Simulation summary

1. Ir2UGd (P21/m, #11): DFT (r2SCAN) enthalpy of formation -0.80 eV per atom
2. W2Yb2C3 (C2/m, #12): DFT (r2SCAN) ρλ product along the least favorable axis 34.1 ×10⁻¹⁶ Ω m², transport spin polarization 50 %
3. In5Ba6N (R-3c, #167): DFT (r2SCAN) C11 43.6 GPa, C12 19.5 GPa, C13 19.1 GPa, C33 51.0 GPa, C44 17.7 GPa, C14 3.7 GPa
4. InZrHf2 (I4/mmm, #139): DFT (r2SCAN) (remark: metallic, and in good metals electrons carry most of the heat) Pugh ratio (K/G) 1.78, longitudinal wave speed c_L 4.16 km s⁻¹, shear wave velocity 2.36 km s⁻¹, v_m 2.62 km s⁻¹, Debye temperature 279 K, minimum lattice thermal conductivity κ_min 0.63 W/mK